r²SCAN gives Hf8Si (#139) a bare Drude plasma energy of 3.03 eV, a plasmonic quality factor −ε_1/ε_2 at 633 nm of 0.29, an opaque-surface solar absorptance α_sol of 38 %, a T_lum (film thickness 10 nm) of 26 % and a ⟨ε_2^inter⟩ (800–2500 nm) of 60. r²SCAN gives SrLa2Ru (P-3m1) a bare Drude plasma energy of 2.42 eV, a minimum unscreened ħω_p over polarizations of 2.28 eV, an energy of the lowest-lying plasmon of 9.67 eV, a plasmonic quality factor −ε_1/ε_2 at 633 nm of 0.00, an opaque-surface solar absorptance α_sol of 47 % and a T_lum (film thickness 10 nm) of 28 %. r²SCAN predicts that GaZn3Y2 (#25) has a bare Drude plasma energy of 4.98 eV, a minimum unscreened ħω_p over polarizations of 4.09 eV, an energy of the lowest-lying plasmon of 13.83 eV, a plasmonic quality factor −ε_1/ε_2 at 633 nm of 0.57, an opaque-surface solar absorptance α_sol of 42 % and a T_lum (film thickness 10 nm) of 43 %. r²SCAN gives V3Ir4Al8 (Pm-3m) a bare Drude plasma energy of 3.91 eV, an energy of the lowest-lying plasmon of 20.48 eV, a plasmonic quality factor −ε_1/ε_2 at 633 nm of 0.10, an opaque-surface solar absorptance α_sol of 46 %, a T_lum (film thickness 10 nm) of 38 % and a ⟨ε_2^inter⟩ (800–2500 nm) of 27.